Calculated properties

| Compound | Space group | System | Method | Calculated band gap [eV] | experimental value |
|---|---|---|---|---|---|
| La3AlC3 | No. 14 | - | DFT-r2SCAN | 0.4 | - |
| TlIn5Se7 | No. 11 | - | DFT-HSE06 | 0.8 | - |
| BaLaCuS3 | No. 63 | - | DFT-r2SCAN | 1.6 | - |
| K2AgP | No. 63 | - | DFT-HSE06 | 1.8 | - |
| MgZr31Ga16 | No. 42 | - | DFT-r2SCAN | 0.0 | - |
| CuAu-ordered In0.5Ga0.5Sb | - | - | QSGW | 0.5 | In0.5Ga0.5Sb (alloy, F-43m): band gap = 0.34 eV |
| KSnBr3 | No. 62 | - | DFT-HSE06 | 3.4 | - |
| Re2Al | No. 139 | - | r²SCAN+rVV10 | 0.0 | - |
| zircon-type ScAsO4 | No. 141 | start: r²SCAN | GW (G0W0@r²SCAN) | 7.0 | - |
| RaSrTa4N8 | No. 162 | - | DFT-r2SCAN | 3.0 | - |
| LiNbO3-type ZnSnO3 | - | - | evGW0 | 3.9 | band gap = 3.4 eV |
| Lu2UO6 | No. 13 | - | DFT-r2SCAN | 1.7 | - |
| Mo3Zn2N | No. 213 | - | DFT-HSE06 | 0.0 | - |
| ordered GeTe0.75Se0.25 | No. 160 | - | DFT-HSE06 | 0.5 | - |
| ZnSO4 | No. 216 | - | DFT-HSE06 | 6.5 | - |
| Ba3(AsO4)2 | No. 166 | - | DFT-HSE06 | 6.4 | - |